DFT results

Task: estimate the HSE06 result for TaZn (space group No. 129).
Answer: density of states within about 0.2 eV of the Fermi level 0.628 states/eV per atom and mean Fermi velocity 5.518 10⁵ m/s

Task: estimate the r2SCAN result for Cr4Ru (space group I4/m).
Answer: density of states within about 0.2 eV of the Fermi level 1.086 states/eV per atom

Q: What does LDA give for CoFeAs (space group No. 129)?
A: The density of states within about 0.2 eV of the Fermi level is 0.859 states/eV per atom, the spin polarisation near the Fermi level is -66.82 % and the largest spin moment on one atom is 2.040 μB.

Task: estimate the r2SCAN result for GaBi$_3$Se$_2$Te$_4$ (space group No. 44).
Answer: density of states within about 0.2 eV of the Fermi level 0.490 states/eV per atom

Q: What does TPSS give for hexagonal ZrO (+1.5% biaxial strain parallel to (0001))?
A: The density of states within about 0.2 eV of the Fermi level is 0.062 states/eV per atom.

Task: estimate the LDA result for ordered Zr$_2$Te$_{2.5}$S$_{0.5}$ (space group No. 12) (-1.5% biaxial strain parallel to (010)) (remark: doubtful).
Answer: density of states within about 0.2 eV of the Fermi level 0.378 states/eV per atom

Q: What does r2SCAN+SOC give for Ti$_3$Mo$_4$ (space group No. 139)?
A: The density of states within about 0.2 eV of the Fermi level is 0.998 states/eV per atom.

Task: estimate the BEEF-vdW result for RuPd$_3$Pt$_2$Si$_3$ (space group No. 38).
Answer: density of states within about 0.2 eV of the Fermi level 0.524 states/eV per atom

Task: estimate the LDA result for AuIn$_2$ (space group No. 140).
Answer: density of states within about 0.2 eV of the Fermi level 0.387 states/eV per atom

Q: What does LDA give for MnRhPdGa (space group No. 216)?
A: The density of states within about 0.2 eV of the Fermi level is 0.567 states/eV per atom, the mean Fermi velocity is 4.080 10⁵ m/s, the spin polarisation near the Fermi level is -32.44 % and the largest spin moment on one atom is 3.516 μB.

Q: What does HSE06 give for CuIr$_7$ (space group No. 225) ((001) biaxial strain, ε$_∥$ = -3%, ε$_⊥$ = 0) (remark: doubtful: the average over energy may be far from the value at the Fermi level itself, and can even change the other way)?
A: The density of states within about 0.2 eV of the Fermi level is 0.667 states/eV per atom.

Q: What does SCAN give for BaSi2 (space group P6/mmm)?
A: The density of states within about 0.2 eV of the Fermi level is 0.566 states/eV per atom and the mean Fermi velocity is 5.887 10⁵ m/s.

Q: What does PBEsol give for T′-phase La$_2$CuO$_4$ (+5.4% [001]/[110] shear strain)?
A: The density of states within about 0.2 eV of the Fermi level is 0.150 states/eV per atom, the energy relative to the unstrained cell is 6.069 meV/atom and the shear stress is 2.570 GPa.

Q: What does r2SCAN+SOC give for FeIr$_6$Cu (space group No. 123) (uniaxial [110] strain of -3.6%)?
A: The density of states within about 0.2 eV of the Fermi level is 0.995 states/eV per atom, the largest spin moment on one atom is 3.125 μB and the largest orbital moment on one atom, in size is 0.099 μB.

Q: What does r2SCAN give for Nb$_2$Ru$_3$ (space group No. 139) (keeping the V$_2$Ru$_3$ lattice)?
A: The density of states within about 0.2 eV of the Fermi level is 0.894 states/eV per atom.

Q: What does PBEsol give for Ti$_2$MoCu (space group No. 225)?
A: The density of states within about 0.2 eV of the Fermi level is 0.785 states/eV per atom and the mean Fermi velocity is 3.666 10⁵ m/s.